DFT results

1. (0001)-oriented wurtzite-phase ZnO, surface-hydroxylated to 5.6 bridging OH groups/nm², surface Zn atom (bonded to 4 O; 1.2 Å below the adsorbate-free surface's top heavy atom; one of 2 alike) beside the adsorbed product of the step O-H* + O-InMe2* → (O)2InMe* + CH4 (earlier: InMe3 binds at O-H and loses Me as CH4), coverage = 0.92/nm2: PBEsol ΔSCF on r2SCAN+rVV10 geometries (remark: its lab check passed, but had no case like this; the slab has an unscreened polarization field; the slab's own field lowers the top's lines by roughly 0.2 eV against the substrate's; its calibration, in a metal, may not carry over; the product may have lower forms) core-level Zn 2p3/2 binding energy (from the vacuum level of the adsorbate-free surface, calibrated to one measured line) 1024.46 eV